Computed values

When Pt_i (q = 0) in Zr6PtGe2 (P31m) (supercell size: 27 atoms) is calculated with r2SCAN, the average DOS within approximately ±0.4 eV of the Fermi level is 0.807 states/eV per atom.

When Cr15Sb (I4_1/amd) (well-separated dopants) is calculated with HISS, the average DOS within approximately ±0.4 eV of the Fermi level is 0.476 states/eV per atom.

When Ti_Hf in Hf2CoAl8 (P4/mmm) (sublattice concentration 1/8) is calculated with BEEF-vdW, the average DOS within approximately ±0.4 eV of the Fermi level is 0.392 states/eV per atom.

We ran PBEsol on a neutral Ca-on-La antisite in CaLa2CoBi (P4/mmm) (30-atom cell) and found that its average DOS within approximately ±0.4 eV of the Fermi level is 0.607 states/eV per atom.

We ran PBEsol on C_i (q = 0) in BaSbAs2 (C2/m) (supercell size: 32 atoms) and found that its average DOS within approximately ±0.4 eV of the Fermi level is 0.213 states/eV per atom.

We ran OFR2 on YNbN2 (Pnma) and found that its average DOS within approximately ±0.4 eV of the Fermi level is 0.273 states/eV per atom.

We ran optB88-vdW on V_Ta (q = 0) in Ta4Nb (I4/m) (supercell size: 25 atoms) and found that its average DOS within approximately ±0.4 eV of the Fermi level is 1.327 states/eV per atom.

We ran HSEsol on a neutral Ca-on-Rh antisite in CaMg4Rh (Pmma) (48-atom cell) and found that its average DOS within approximately ±0.4 eV of the Fermi level is 0.460 states/eV per atom.

When cubic urania is calculated with r2SCAN (remark: doubtful), the average DOS within approximately ±0.4 eV of the Fermi level is 1.366 states/eV per atom and the spin polarization P close to the Fermi level is 99.49 %.

We ran HSE06 on LiSnS2 (R-3m) and found that its average DOS within approximately ±0.4 eV of the Fermi level is 0.309 states/eV per atom.

We ran HSE06 on Zn_Nb in L12 NbRu3 (Pm-3m) (sublattice concentration 1/8) and found that its average DOS within approximately ±0.4 eV of the Fermi level is 0.811 states/eV per atom.

When K_Ba in cubic BaMoO3 (25% K doping) is calculated with optB88-vdW, the average DOS within approximately ±0.4 eV of the Fermi level is 0.372 states/eV per atom.

We ran r²SCAN+D3(BJ) on O_i (q = 0) in ScPd14Ag (P4/mmm) (supercell size: 32 atoms) and found that its average DOS within approximately ±0.4 eV of the Fermi level is 1.056 states/eV per atom.

When N_i (q = 0) in SrMg6Al2 (P4/mmm) (supercell size: 72 atoms) is calculated with MS-B86bl, the average DOS within approximately ±0.4 eV of the Fermi level is 0.436 states/eV per atom.

We ran rVV10 on As_S (site 6 of 8) in Ta2WVS8 (P3m1) (sublattice concentration 1/24) and found that its average DOS within approximately ±0.4 eV of the Fermi level is 0.564 states/eV per atom, its spin polarization P close to the Fermi level is -7.97 %, its net μ_spin per cell is 2.957 μ_B and its highest spin moment of any atom is 0.888 μ_B.

When Cd substituting for In (site 1 of 2) in Ag2In (P-62m) (1 in 9) is calculated with r2SCAN (remark: doubtful: the k-mesh, or the interpolation on it, may be too coarse), the average DOS within approximately ±0.4 eV of the Fermi level is 0.245 states/eV per atom.

We ran PBEsol on A15 trimolybdenum silicide and found that its average DOS within approximately ±0.4 eV of the Fermi level is 0.483 states/eV per atom, its polycrystalline shear modulus in the Voigt-Reuss-Hill approximation is 139.6 GPa, its Young's modulus (Voigt–Reuss–Hill average) is 356.9 GPa, its stiffness matrix element C11 is 502.1 GPa, its stiffness matrix element C12 is 151.6 GPa and its stiffness matrix element C44 is 119.8 GPa. Measurements on it find a Young's modulus of 295 GPa (A15), a C11 of 505 GPa (single crystal, nanoindentation) and a C44 of 130 GPa (single crystal, nanoindentation).

We ran SOGGA on Sr2Ir4GeSb3 (P-4m2) (remark: doubtful: the average over energy may be far from the value at the Fermi level itself, and can even change the other way) and found that its average DOS within approximately ±0.4 eV of the Fermi level is 0.549 states/eV per atom.

When V_Ca (q = 0) in CaYPd4Ga2 (P-6m2) (supercell size: 32 atoms) is calculated with HSE06, the average DOS within approximately ±0.4 eV of the Fermi level is 0.378 states/eV per atom.

We ran r2SCAN on Br substituting for Te in Y2TeSe (P4mm) (1 in 8) and found that its average DOS within approximately ±0.4 eV of the Fermi level is 0.469 states/eV per atom.

We ran PBEsol on TiPo (P6_3/mmc) and found that its average DOS within approximately ±0.4 eV of the Fermi level is 0.856 states/eV per atom.

We ran r2SCAN on Ta_Hf (12-fold site) in Hf6VAs2 (P31m) (sublattice concentration 1/18) and found that its average DOS within approximately ±0.4 eV of the Fermi level is 0.694 states/eV per atom.

We ran HSE06 on Hg_In in InCrO2 (R-3m) (sublattice concentration 1/7) and found that its average DOS within approximately ±0.4 eV of the Fermi level is 0.089 states/eV per atom, its spin polarization P close to the Fermi level is 56.44 %, its net μ_spin per cell is 20.58 μ_B and its highest spin moment of any atom is 2.636 μ_B.

When Al_Ga in Ca3Ag3Ga (P-1) (sublattice concentration 1/4) is calculated with HSE06, the average DOS within approximately ±0.4 eV of the Fermi level is 0.479 states/eV per atom.

We ran HSE06 on a neutral Se vacancy (4-fold site) in CsCu4Se3 (P4/mmm) (32-atom cell) and found that its average DOS within approximately ±0.4 eV of the Fermi level is 0.238 states/eV per atom.

We ran r2SCAN on Be_Si in Ta2Si (ditantalum silicide) (I4/mcm) (sublattice concentration 1/8) and found that its average DOS within approximately ±0.4 eV of the Fermi level is 0.522 states/eV per atom.

We ran N12 on Ti_Sc in Sc2Ir6B (Fm-3m) (sublattice concentration 1/8) and found that its average DOS within approximately ±0.4 eV of the Fermi level is 0.447 states/eV per atom.

When V_Sn (q = 0) (site 2 of 4) in Sn4Ge11Si (P3m1) (supercell size: 48 atoms) is calculated with r2SCAN, the average DOS within approximately ±0.4 eV of the Fermi level is 0.142 states/eV per atom.

When CaNiRuGe2 (I-4m2) is calculated with HSE06, the average DOS within approximately ±0.4 eV of the Fermi level is 0.266 states/eV per atom.

We ran r2SCAN on Co_Fe (q = 0) (site 3 of 3) in Fe3Co (I4/mmm) (supercell size: 32 atoms) and found that its average DOS within approximately ±0.4 eV of the Fermi level is 0.382 states/eV per atom, its spin polarization P close to the Fermi level is -33.43 %, its net μ_spin per cell is 76.85 μ_B and its highest spin moment of any atom is 2.804 μ_B.

We ran PBEsol on Si_Al in A15 Mo3Al (sublattice concentration 1/8) and found that its average DOS within approximately ±0.4 eV of the Fermi level is 0.451 states/eV per atom.

When Sr3Au6Zn3AlGa2 (F222) is calculated with r2SCAN, the average DOS within approximately ±0.4 eV of the Fermi level is 0.431 states/eV per atom and the ΔE_mix vs. I-4m2 SrAu2ZnGa and I-4m2 SrAu2ZnAl is -1.228 meV atom⁻¹.